{"formula": "rock-salt ScAs", "sg": "Fm-3m", "case": "temperature: 300, grain: 20", "xc": "Boltzmann equation in the hybrid HSE06", "remark": "without scattering by electrons; metallic, and in good metals electrons carry most of the heat; the lattice part leaves out scattering by electrons, so may be too high", "mean phonon thermal conductivity at 300 K from Boltzmann transport with the HSE06 hybrid functional [W m⁻¹ K⁻¹]": 40.79, "min. principal κ_L (300 K, BTE, HSE06) [W m⁻¹ K⁻¹]": 40.79, "HSE06 Boltzmann-transport lattice thermal conductivity anisotropy (highest/lowest direction) at 300 K": 1.00, "directionally averaged HSE06 κ_L at 300 K with 20 nm grains [W m⁻¹ K⁻¹]": 12.6}